{"formula": "rhombohedral Pd3AuBi8", "sg": "R-3, No. 148", "xc": "r2SCAN+rVV10", "total magnetic moment per atom [μ_B/atom]": 0.00}
{"formula": "orthorhombic KNbO3", "sg": "Amm2, No. 38", "xc": "r²SCAN", "total magnetic moment per atom [μ_B/atom]": 0.00}
{"formula": "cubic Ir3Ga4Ge3", "sg": "Im-3m, No. 229", "xc": "r²SCAN", "total magnetic moment per atom [μ_B/atom]": 0.00}
{"formula": "orthorhombic PdGa", "sg": "Pnma, No. 62", "xc": "r²SCAN", "total magnetic moment per atom [μ_B/atom]": 0.00}